crystal, method, remark, result
P4/mmm PdHg(101) on Cmc21 Mg2PN3(100), r²SCAN+rVV10 with HSE06 band edges, this method failed a lab check: a barrier's change between two metals on one substrate, barrier height ΦBn 3.75 eV; barrier height ΦBp 1.40 eV
"GaSb0.125As0.875/AlSb0.0625As0.9375 heterojunction, (001) orientation, at the in-plane lattice constant of InP", HSE06+SOC, -, conduction band offset Ec(AlAs0.9375Sb0.0625) − Ec(GaAs0.875Sb0.125) 0.403 eV; valence band offset Ev(GaAs0.875Sb0.125) − Ev(AlAs0.9375Sb0.0625) 0.587 eV; computed band gap of GaSb0.125As0.875 0.569 eV; computed band gap of AlSb0.0625As0.9375 1.559 eV
interface between a-Ge0.6Hf0.4O1.22N0.52 and 4H-SiC, r2SCAN, a learned potential made the glass, ρ (insulator) 6.144 g cm⁻³; optical dielectric constant of the insulator 3.860
WP2/AlGaN2(0001), r2SCAN, -, γ_int 2.06 J m-2